Calculated properties

Calculations on rhombohedral BaCaPdGa (R3m, no. 160) with DFT-r2SCAN yield a ρλ product along [001] of 30.47 10⁻¹⁶ Ω m².

Calculations on tetragonal SrPt₂ZnCd (I4̄m2, no. 119) with DFT-r2SCAN yield a ρλ product along [001] of 11.91 10⁻¹⁶ Ω m².

Calculations on hexagonal diniobium nitride (Nb₂N) (P6₃/mmc, no. 194) with DFT-r2SCAN yield a ρλ product along [001] of 25.25 10⁻¹⁶ Ω m².

With DFT-PBEsol, we obtain for tetragonal CaAg₂Ge₂ (I4/mmm, no. 139) a ρλ product along [001] of 11.43 10⁻¹⁶ Ω m².

Calculations on V2RhGa (P4/mmm) with DFT-PBEsol yield a ρλ product along [001] of 9.116 10⁻¹⁶ Ω m².

Calculations on Nb2WC2 (R3m) with DFT-r2SCAN yield a ρλ product along [001] of 7.159 10⁻¹⁶ Ω m².

Calculations on rhombohedral Au₂In₃Ag (R3m, no. 160) with DFT-r2SCAN yield a ρλ product along [001] of 14.54 10⁻¹⁶ Ω m².

Calculations on tetragonal SrMg₂PtZn (I4mm, no. 107) with DFT-r2SCAN yield a ρλ product along [001] of 14.61 10⁻¹⁶ Ω m².

Calculations on hexagonal ZrRhPt (P6₃/mmc, no. 194) (fixed TiRhPt cell) with DFT-r2SCAN yield a ρλ product along [001] of 9.693 10⁻¹⁶ Ω m².

Calculations on tetragonal AlLaZnIn₂ (I4̄m2, no. 119) with DFT-r2SCAN yield a ρλ product along [001] of 36.52 10⁻¹⁶ Ω m².

With DFT-PBEsol, we obtain for hexagonal CaRh₃Ga₂ (P6/mmm, no. 191) a ρλ product along [001] of 6.177 10⁻¹⁶ Ω m², a ν (Hill average) of 0.296, a longitudinal sound velocity vl (polycrystalline) of 5.386 km/s, a S-wave velocity of the polycrystalline material of 2.899 km/s and a Debye temperature from elastic constants of 376.0 K.

Calculations on hexagonal beryllium (Be) (P6₃/mmc, no. 194) with DFT-PBEsol yield a ρλ product along [001] of 23.42 10⁻¹⁶ Ω m².

Calculations on ZnIr2Sn2 (P-3m1) (on the lattice of MgIr2Sn2) with DFT-r2SCAN yield a ρλ product along [001] of 24.23 10⁻¹⁶ Ω m².

With DFT-r2SCAN, we obtain for tetragonal Sr₂AgZn (P4/mmm, no. 123) a ρλ product along [001] of 11.81 10⁻¹⁶ Ω m².

With DFT-r2SCAN, we obtain for Hf2ZrCuN (P4/mmm) (on the lattice of Hf2ZrAgN) a ρλ product along [001] of 14.74 10⁻¹⁶ Ω m².

With DFT-PBEsol, we obtain for trigonal Ni₂Sn₃ (P3̄m1, no. 164) (fixed Ni₂In₃ cell) a ρλ product along [001] of 9.295 10⁻¹⁶ Ω m².

With DFT-PBEsol, we obtain for tetragonal Ti₂TaNbGe₂ (P4̄m2, no. 115) (fixed Sc₂TaNbGe₂ cell) a ρλ product along [001] of 22.32 10⁻¹⁶ Ω m².

With DFT-r2SCAN, we obtain for trigonal Zr₃CN₂ (P3̄m1, no. 164) (fixed Ti₃CN₂ cell) a ρλ product along [001] of 7.238 10⁻¹⁶ Ω m².

With DFT-r2SCAN, we obtain for tetragonal ZnY₂ (P4/mmm, no. 123) a ρλ product along [001] of 31.69 10⁻¹⁶ Ω m².

With DFT-r2SCAN, we obtain for tetragonal Sr₂PtZnN (P4/mmm, no. 123) a ρλ product along [001] of 6.795 10⁻¹⁶ Ω m².

With DFT-r2SCAN, we obtain for YScCu2Ga2 (P-3m1) a ρλ product along [001] of 18.24 10⁻¹⁶ Ω m².

Calculations on CaSr4 (R-3m) (on the lattice of BaSr4) with DFT-PBEsol yield a ρλ product along [001] of 35.97 10⁻¹⁶ Ω m².

Calculations on tetragonal ordered Ta₀.₅Nb₀.₅Au (P4/mmm, no. 123) (fixed TaNbPd₂ cell) with DFT-PBEsol yield a ρλ product along [001] of 11.88 10⁻¹⁶ Ω m².

With DFT-r2SCAN, we obtain for HfCuAl (P4/nmm) (on the lattice of HfCuSn) (remark: doubtful: two programs disagree under PBEsol) a ρλ product along [001] of 27.55 10⁻¹⁶ Ω m².

With DFT-PBEsol, we obtain for tetragonal InSi₅ (P4/mmm, no. 123) a ρλ product along [001] of 6.221 10⁻¹⁶ Ω m².

Calculations on tetragonal LaV₂Si₂C (P4/mmm, no. 123) with DFT-r2SCAN yield a ρλ product along [001] of 35.77 10⁻¹⁶ Ω m².

Calculations on BaCaMg (P4/nmm) with DFT-r2SCAN yield a ρλ product along [001] of 30.41 10⁻¹⁶ Ω m².

Calculations on hexagonal PdCu₅ (P6̄2m, no. 189) with DFT-PBEsol yield a ρλ product along [001] of 9.575 10⁻¹⁶ Ω m².

Calculations on tetragonal Rh₅Pd (P4/mmm, no. 123) with DFT-r2SCAN yield a ρλ product along [001] of 5.022 10⁻¹⁶ Ω m².

Calculations on rhombohedral Ta₂V₃Ni (R3̄m, no. 166) with DFT-r2SCAN yield a ρλ product along [001] of 10.74 10⁻¹⁶ Ω m².

Calculations on trigonal Ga₃NAs₂ (P3m1, no. 156) (6 GPa) with DFT-PBEsol yield a ρλ product along [001] of 135.6 10⁻¹⁶ Ω m².

Calculations on hexagonal Zr₂PtPdAl₂ (P6̄m2, no. 187) (fixed Zr₂PtPdGa₂ cell) with DFT-PBEsol yield a ρλ product along [001] of 4.998 10⁻¹⁶ Ω m².